[r2SCAN meta-GGA] Re2Dy [P63/mmc] (remark: 4f levels left out): calculated fundamental gap including spin–orbit effects = 0.00 eV
[r2SCAN+rVV10] Th4EuAs5 [C2/m]: calculated fundamental gap including spin–orbit effects = 0.00 eV
[HSE06 hybrid DFT] ordered YTe0.25S0.75 [P63/mmc]: calculated fundamental gap including spin–orbit effects = 0.00 eV
[r2SCAN meta-GGA] Ni16Ta6Ge7 [Fm-3m]: calculated fundamental gap including spin–orbit effects = 0.00 eV